| compound | space group | functional | result |
|---|---|---|---|
| B2SO6 | I-42d | r2SCAN meta-GGA | optical dielectric constant 2.73 |
| LiAlSiS4 | I-4 | r2SCAN meta-GGA | optical dielectric constant 4.23; wavenumber of the lowest optical phonon at the Γ point 119 1/cm; highest optical phonon frequency for q → 0 including the nonanalytic term 579 1/cm |
| MgIn2Te4 | I-42m | r2SCAN meta-GGA | optical dielectric constant 7.73 |
| β-SrBr2 | Fm-3m | r2SCAN meta-GGA | optical dielectric constant 3.13 |
| Ca3GaN3 | Imm2 | r2SCAN meta-GGA | optical dielectric constant 5.61; wavenumber of the lowest optical phonon at the Γ point 148 1/cm; highest optical phonon frequency for q → 0 including the nonanalytic term 648 1/cm; mean infrared-active phonon frequency 270 1/cm |
| Ca2P2O7 | C2/m | HSE06 hybrid DFT | optical dielectric constant 2.55; wavenumber of the lowest optical phonon at the Γ point 97 1/cm; highest optical phonon frequency for q → 0 including the nonanalytic term 1232 1/cm |
| CaZn(SeCN)4 | P-1 | r2SCAN meta-GGA | optical dielectric constant 3.42; wavenumber of the lowest optical phonon at the Γ point -45 1/cm; highest optical phonon frequency for q → 0 including the nonanalytic term 2203 1/cm |
| LiGaSi2O6 clinopyroxene | C2/c | HSE06 hybrid DFT | optical dielectric constant 2.84; wavenumber of the lowest optical phonon at the Γ point 79 1/cm; highest optical phonon frequency for q → 0 including the nonanalytic term 1202 1/cm |